{"formula": "rupture of the Si–O bond of SiF3-OSi(OH)3 (a molecular model of SiO2) by F⁻-assisted water attack in aqueous medium", "case": "3 further explicit waters, etchant at 1 mol/L, associative path", "xc": "LC-ωPBE-D3(BJ)/SMD//B3LYP-D4", "remark": "this method missed its lab check", "Gibbs energy ΔG of the post-reactive complex relative to the reactants at infinite separation (25 °C) [kJ mol⁻¹]": -18.0}
{"formula": "isolated Nb adatom on Re(0001)", "xc": "transition-state theory on r²SCAN+rVV10", "remark": "this method missed its lab check on barriers", "Γ_hop per path in the easiest direction at 25 °C [s⁻¹]": 7.2e+08, "Γ_hop per path in the easiest direction at 100 °C [s⁻¹]": 3.7e+09, "Γ_hop per path in the easiest direction at 250 °C [s⁻¹]": 2.3e+10, "Γ_hop per path in the easiest direction at 400 °C [s⁻¹]": 6.5e+10}
{"formula": "V_O in a-In-Ta-O (In:Ta = 5:1)", "case": "mean over sites, Fermi level at the conduction band minimum, against ½O2", "xc": "DD-PBE0", "remark": "a learned potential made the glass; not checked against measurements; single trapped electrons weren't searched, and may be lower in hybrids", "defect formation energy E^f[X^q] for q = +2 [eV]": 3.17}
{"formula": "N diffusion along the symmetric tilt grain boundary of hcp Ru with boundary plane (10-12) and tilt axis [1-210]", "xc": "DFT (PBEsol)", "remark": "the same calculation in r2SCAN missed its lab check", "[1-210] diffusion activation energy, migration plus any defect formation [eV]": 0.78, "[10-1-1] diffusion activation energy, migration plus any defect formation [eV]": 2.01, "activation energy difference relative to bulk diffusion, along the easiest direction [eV]": -0.29, "effective boundary activation energy with segregation, Q_gb + E_seg, minus the bulk activation energy (lowest-Q direction) [eV]": -1.35}